Simulation summary

The point defect As_Fe (site 2 of 2) in 6H-FeBaO3 in P63/mmc (1 in 6) was studied in BEEF-vdW (remark: doubtful: it includes the strain energy of another functional's geometry), where its substitution energy equals -0.34 eV. Vanadium incorporated on the zirconium sublattice in NbZr3Hf3N8 in R-3m (1 in 6) was studied in SevenNet-0 (machine-learned potential), where its substitution energy equals 2.05 eV. Within DFT-LDA, the point defect Sn_Hf in Zr2HfS6 in R-3 (1 in 4) (remark: doubtful: it includes the strain energy of another functional's geometry) is found to have a substitution energy of 4.16 eV. As substituting for O (6-fold site) in Ba3SrNb2O9 in P-3m1 (1 in 18) was studied in r2SCAN meta-GGA, where its substitution energy equals 6.51 eV. Cd substituting for Al in B2 CoAl in Pm-3m (1 in 16) was studied in r2SCAN meta-GGA, where its substitution energy equals 2.70 eV. Within r2SCAN meta-GGA, the point defect Te_Bi in Bi2ZnK4 in C2221 (1 in 8) is found to have a substitution energy of -0.65 eV. Mg substituting for Li (9-fold site) in LiP in P21/c (1 in 32) was studied in GGA-PBEsol, where its substitution energy equals 1.07 eV. Within GGA-PBEsol, the point defect Sn_Mg (next to 2 Au, 4 Mg and 6 Pt) in AuPt5Mg6 in P2/m (1 in 12) is found to have a substitution energy of 0.82 eV. Within HSE06 hybrid DFT, Ge substituting for Sb (next to 1 Ga and 3 In) in In6Ga2As5Sb3 in Pm (1 in 6) (remark: doubtful: it includes the strain energy of another functional's geometry) is found to have a substitution energy of 0.91 eV. The point defect Cl_Te in SnGa4Sb2Te in I-42m (1 in 4) was studied in MACE-MPA-0 (machine-learned potential), where its substitution energy equals -0.08 eV. The point defect Sc_Ca in In2Pd4YCa in P-6m2 (1 in 4) was studied in HSE06 hybrid DFT, where its substitution energy equals -0.22 eV. Within SevenNet-0 (machine-learned potential), the point defect Br_Te in Y2TeSe in P4mm (1 in 8) is found to have a substitution energy of 0.52 eV. Within r2SCAN meta-GGA, the point defect Ti_In in Ga2In2P3As in Amm2 (1 in 8) is found to have a substitution energy of -0.17 eV. The point defect Si_Ge in Fe6BGe2 in P-62m (1 in 6) was studied in N12 (remark: doubtful: it includes the strain energy of another functional's geometry), where its substitution energy equals -0.75 eV. The point defect Pb_Cu in T′-phase lanthanum cuprate (1 in 5) was studied in vdW-DF-C09 (remark: doubtful: it includes the strain energy of another functional's geometry), where its substitution energy equals -0.15 eV. Se substituting for Si in alpha-cristobalite SiO2 in P41212 (1 in 8) was studied in r2SCAN meta-GGA, where its substitution energy equals 8.61 eV.